* AcCsS2 [R-3m]: HSE06+BSE refractive index at λ = 589 nm from the Bethe–Salpeter equation 2.305
* Al2Co3V [P4/mmm], ε_[001] = +2.4%, uniaxial: PBEsol atomic volume 11 Å^3/atom
* GaCdAsSe [R3m], constrained to the CdGaAsS lattice: PBEsol lowest zone-centre optic mode frequency (negative when imaginary) 33.44 cm-1
* Al2Cs2P2S [C2/m]: RPA@r²SCAN enthalpy of formation -1.0 eV per atom
* CdLuPO [R-3m]: r²SCAN+D3(BJ)-ATM harmonic average of the effective mass of holes over crystal directions 0.422 m_0
* CsRbSe [P4/nmm]: LDA (remark: doubtful: it includes the strain energy of another functional's geometry) enthalpy of formation -1.0 eV per atom
* PtPdIr2O8 [Immm]: r²SCAN enthalpy of formation -0.7 eV per atom
* chalcopyrite ZnGeAs2, pressure: 2 GPa: LDA theoretical energy gap 0.4 eV; vs experimental value: ZnGeAs2 (chalcopyrite, I-42d) at ambient pressure: band gap 1.15 eV (300 K)
* Zn3MgS2Te2 [C2]: HSE06 (remark: doubtful: it includes the strain energy of another functional's geometry) excess enthalpy over a mechanical mixture of I-42d Mg2STe and I-42d Zn2STe 6.258 meV per atom
* Hf3N4 [C2/m], (001) in-plane biaxial strain of -1.5%: HSE12s theoretical energy gap 1.9 eV; vs experimental value: unstrained Hf3N4 (cubic (c-Hf3N4), I-43d): band gap 1.8 eV
* Au2PdW3Hf6 [Cmmm]: r²SCAN+D3(BJ) enthalpy of formation -0.3 eV per atom
* Ca5VO6 [C2/m]: HSE06 (remark: not the ground state) lowest zone-centre optic mode frequency (negative when imaginary) 185.8 cm-1
* V2Ba2Se2OF2 [I4/mmm], ε_[100] = -1.5%, uniaxial: PBEsol+SOC (remark: not the ground state) total magnetic moment per atom 0.5 μB/atom
* Ru2Mo3Cr [R-3m], (11-20)-plane biaxial strain: +2.4%, cell clamped out of plane: r²SCAN (remark: doubtful) DOS near EF (about ±0.2 eV) 0.662 states/eV per atom
* GeSbF5 [C2/c]: r²SCAN atomic volume 18 Å^3/atom
* Zn5Cd2MgSe8 [P3m1]: PET-OMat-S+D3(BJ) (machine-learned potential) atomic volume 25 Å^3/atom